Simulation summary

- rhombohedral Al5 Ga2 P4 Sb3 (space group #160): PBEsol bulk modulus B 67 GPa
- orthorhombic Ag2 Cd1 Pb1 S2 Se2 (space group #42): MACE-MPA-0 (machine-learned potential) softest optical mode frequency at q = 0 (negative if unstable) 32.45 cm^-1